{"compound": "alpha-cristobalite SiO₂ (101) surface carrying 4.9 × 10¹⁴ single silanols/cm²", "system": "band of the O-H stretch of OH bonded to Si (2 modes per cell) at the reacting site before the step O-H* + GaMe3 → O-GaMe2* + CH4, computational cell 1.6 nm² in area", "method": "r2SCAN+rVV10", "average bond length for the stretching mode [Å]": 0.964, "axial component of the bond's Cartesian interatomic force constant [eV/Å²]": 48.9}
{"compound": "clean Si(111)-2×2 with adatoms", "system": "band of the symmetric Sn-H stretch of SnH3 bonded to Si (one mode per cell) at the reacting site after the step SnH4(g) → SnH3* + H* (at an adatom and the nearest rest atom (bare Si and bare Si)), computational cell 1.5 nm² in area", "method": "GGA-PBEsol", "remark": "the product may have lower forms", "average bond length for the stretching mode [Å]": 1.717}